Calculated properties

* trigonal ordered CdS₀.₅Se₀.₅ (P3m1, no. 156), -1.5% biaxial strain in the (0001) plane: DFT-PBEsol lowest zone-center optical phonon frequency (negative if imaginary) 35.45 cm^-1
* orthorhombic Ag₂S (Cmcm, no. 63), -0.5% biaxial strain in the (001) plane: MACE-MPA-0 (machine-learned potential) (remark: doubtful: it relaxed to a cell whose proportions differ from the given one's by over 8%) lowest zone-center optical phonon frequency (negative if imaginary) 42.80 cm^-1
* tetragonal rutile O₂Sn, +3.6% biaxial strain in the (001) plane, other dimensions held: DFT-PBEsol lowest zone-center optical phonon frequency (negative if imaginary) 138.1 cm^-1
* orthorhombic CaO₅PbSeTi₂ (Amm2, no. 38): SevenNet-l3i5 (machine-learned potential) lowest zone-center optical phonon frequency (negative if imaginary) 42.98 cm^-1
* tetragonal F₄Pb (I4/mmm, no. 139): PBE+D3(BJ) lowest zone-center optical phonon frequency (negative if imaginary) 108.7 cm^-1, mean electronic dielectric constant ε_∞ 3.016, n_avg (long-wavelength limit, mean over directions) 1.737
* rhombohedral ordered In₀.₂Ga₀.₈As (R3m, no. 160): PET-OMat-S (machine-learned potential) lowest zone-center optical phonon frequency (negative if imaginary) 35.24 cm^-1
* Cd2PI (R3m), -0.75% biaxial strain in the (0001) plane: PBE+D3(BJ) lowest zone-center optical phonon frequency (negative if imaginary) 38.21 cm^-1
* B1 BaTe, +2.4% uniaxial strain along [001], other dimensions held: DFT-PBE lowest zone-center optical phonon frequency (negative if imaginary) 71.10 cm^-1, mean electronic dielectric constant ε_∞ 5.894, n_avg (long-wavelength limit, mean over directions) 2.428 [measured: unstrained BaTe (Fm-3m): refractive index 2.44 (at 589 nm); unstrained BaTe (rock-salt, Fm-3m): electronic permittivity 5.66]
* Mg4CuS5 (I4/mmm): SevenNet-0 (machine-learned potential) lowest zone-center optical phonon frequency (negative if imaginary) -47.81 cm^-1
* orthorhombic ordered LiTa₀.₅Nb₀.₅O₃ (Amm2, no. 38), at 20 GPa: DFT-PBEsol lowest zone-center optical phonon frequency (negative if imaginary) -135.3 cm^-1, mean electronic dielectric constant ε_∞ 3.856, n_avg (long-wavelength limit, mean over directions) 1.964
* cubic AsNiSi (F4̄3m, no. 216): DFT (LDA) lowest zone-center optical phonon frequency (negative if imaginary) 186.9 cm^-1
* rhombohedral B₃C₃Ca (R3m, no. 160): DFT-PBEsol lowest zone-center optical phonon frequency (negative if imaginary) 85.69 cm^-1
* rhombohedral N₈Nb₃Ti₄Zr (R3m, no. 160): PET-OMAD-S (machine-learned potential) lowest zone-center optical phonon frequency (negative if imaginary) 76.40 cm^-1
* trigonal ordered Sn₀.₆₂₅Si₀.₃₇₅ (P3m1, no. 156): PET-OMAD-S (machine-learned potential) lowest zone-center optical phonon frequency (negative if imaginary) 11.95 cm^-1
* WS2 (P63/mmc), -1.2% biaxial strain in the (0001) plane: PET-MAD-S 1.6+D3(BJ) (machine-learned potential) lowest zone-center optical phonon frequency (negative if imaginary) 23.12 cm^-1
* orthorhombic ordered Ga₀.₇₅Al₀.₂₅As (Pmm2, no. 25), +1% biaxial strain in the (100) plane: PET-OMAD-S (machine-learned potential) lowest zone-center optical phonon frequency (negative if imaginary) 67.44 cm^-1
* GeSe, sheet: DFT-PBE lowest zone-center optical phonon frequency (negative if imaginary) 73.59 cm^-1
* monoclinic ordered Hf₀.₅Zr₀.₅NbO₄ (P2, no. 3): MACE-MPA-0 (machine-learned potential) lowest zone-center optical phonon frequency (negative if imaginary) 70.92 cm^-1
* tetragonal ordered In₀.₄Ga₀.₆As (I4̄m2, no. 119), +0.75% uniaxial strain along [110]: DFT-PBEsol lowest zone-center optical phonon frequency (negative if imaginary) 45.20 cm^-1
* RuNiAl2 (P4/mmm): MACE-MPA-0 (machine-learned potential) lowest zone-center optical phonon frequency (negative if imaginary) 173.7 cm^-1
* GaI₃, 2D form, on the lattice of InI3: DFT-PBEsol lowest zone-center optical phonon frequency (negative if imaginary) 40.12 cm^-1
* V4FeS8 (F-43m): SevenNet-0 (machine-learned potential) lowest zone-center optical phonon frequency (negative if imaginary) 92.75 cm^-1
* YInN2 (R-3m): PET-OMat-S (machine-learned potential) lowest zone-center optical phonon frequency (negative if imaginary) 79.86 cm^-1
* orthorhombic ordered TaSi₀.₅Ge₀.₅ (Pmm2, no. 25): DFT-PBE lowest zone-center optical phonon frequency (negative if imaginary) 122.0 cm^-1